## Pb$_3$Sn$_3$S$_3$TeSe$_2$ in Cm
PBEsol results
average volume per atom: 26.7 Å³/atom

## Al2InGaO6 in P-3m1, neutral O interstitial, 30-atom cell, from the pure elements
MACE-MPA-0+D3(BJ) (machine-learned potential) results
energy of formation: 1.90 eV

## HfSSe in P3m1, 2D slab, number of layers: 1
PBE results
E$_{vac}$ − E$_{CBM}$: 5.00 eV

## thortveitite-type indium disilicate, (110) face, 15.6 Å thick film
PBEsol results
mean NN distance: 1.723 Å
extent of the slab's atomic coordinates along the surface normal: 14.70 Å
min. internuclear distance: 1.617 Å

## titanium aluminide (TiAl) in P$\bar{6}$m2, (11$\bar{2}$0) face, 5.7 Å thick film
PBEsol results
surface formation energy: 1.65 J/m²

## MnFeNi in P3m1
PBE results
electronic DOS in a window of about ±0.4 eV centered on the Fermi energy: 1.458 states/eV per atom

## InSbSe$_3$ in R3m, 2D slab, 2L
r2SCAN+D4 results
remark: doubtful
E$_{vac}$ − E$_{VBM}$: 6.04 eV

## NaSi$_2$N$_3$ in Cm, neutral nitrogen monovacancy (3-fold site), 36-atom host supercell, chemical potentials taken from the elemental phases
PBEsol results
remark: doubtful: it relaxed to a cell whose proportions differ from the given one's by over 8%
energy of formation: 5.66 eV